Formula & Case & Functional & Remark & Result \\
\hline
amorphous In-Ga-O with In:Ga = 2:1 & In atom (bonded to 6 O; 3.94 Å from the defect) at an O vacancy holding one H (charge -1; as H on metal; the missing O was bonded to 4 In; nearest metals In at 2.0 Å, In at 2.2 Å, In at 2.4 Å, In at 2.6 Å and Ga at 3.4 Å) & DFT-r2SCAN & such values missed their lab check, which had only other elements; a learned potential made the glass; it may ionize in a larger cell; metals trap two of the electrons, and in HSE06 such forms are almost never as stable as charge +1; includes a lasting rearrangement of the glass & ¹¹⁵In NMR quadrupolar coupling parameter C_Q -207 MHz; asymmetry η_Q of the quadrupole coupling tensor 0.74 \\
amorphous In-Ga-O with In:Ga = 3:1 & In atom (bonded to 5 O; 3.89 Å from the defect) at interstitial H (charge -1; as a hydroxyl; nearest metals Ga at 2.3 Å, In at 2.4 Å, Ga at 2.6 Å, In at 2.6 Å and In at 3.4 Å) & HSE06 on r2SCAN geometries & such values missed their lab check, which had only other elements; a learned potential made the glass; it may ionize in a larger cell; metals trap two of the electrons, and in HSE06 such forms are almost never as stable as charge +1 & ¹¹⁵In NMR quadrupolar coupling parameter C_Q -118 MHz \\
amorphous In-Zn-O with In:Zn = 5:1 & In atom (bonded to 5 O; 2.61 Å from the defect) at interstitial H (charge -1; as a hydroxyl; nearest metals In at 2.5 Å, In at 2.5 Å, In at 2.6 Å, In at 2.9 Å and In at 2.9 Å) & LAK on r2SCAN geometries & such values missed their lab check, which had only other elements; a learned potential made the glass; the structure isn't a minimum in HSE06; it may ionize in a larger cell; metals trap two of the electrons, and in HSE06 such forms are almost never as stable as charge +1; includes a lasting rearrangement of the glass & ¹¹⁵In NMR quadrupolar coupling parameter C_Q -370 MHz \\
amorphous In-Zn-O with In:Zn = 2:1 & In atom (bonded to 5 O; 3.16 Å from the defect) at an O vacancy (charge 0; the missing O was bonded to 3 In; nearest metals In at 1.7 Å, In at 2.3 Å, In at 2.5 Å, In at 3.0 Å and In at 3.2 Å) & LAK on r2SCAN geometries & such values missed their lab check, which had only other elements; a learned potential made the glass; the structure isn't a minimum in HSE06 & ¹¹⁵In NMR quadrupolar coupling parameter C_Q 329 MHz \\
In-Ga-Zn oxide (amorphous, 10:1:1 metal atomic ratio) & In atom (bonded to 5 O; 3.52 Å from the defect) at an O vacancy holding one H (charge -1; as H on metal; the missing O was bonded to 2 In and 1 Ga; nearest metals In at 1.6 Å, In at 2.1 Å, Ga at 2.4 Å, Zn at 3.6 Å and In at 3.9 Å) & HSE06 on r2SCAN geometries & such values missed their lab check, which had only other elements; a learned potential made the glass; it may ionize in a larger cell; metals trap two of the electrons, and in HSE06 such forms are almost never as stable as charge +1 & ¹¹⁵In NMR quadrupolar coupling parameter C_Q 307 MHz \\
In-Ga-Zn oxide (amorphous, 3:1:1 metal atomic ratio) & In atom (bonded to 6 O at 2.08 to 2.50 Å), melt-quench model no. 6, without defects & HSE06 on r2SCAN geometries & such values missed their lab check, which had only other elements; a learned potential made the glass & ¹¹⁵In NMR quadrupolar coupling parameter C_Q -193 MHz \\
In₂O₃ (amorphous) & In atom (bonded to 5 O at 2.09 to 2.23 Å) (the lower in coupling of 2 such), melt-quench model no. 7, without defects & DFT-r2SCAN & such values missed their lab check, which had only other elements; a learned potential made the glass & ¹¹⁵In NMR quadrupolar coupling parameter C_Q -169 MHz; asymmetry η_Q of the quadrupole coupling tensor 0.07 \\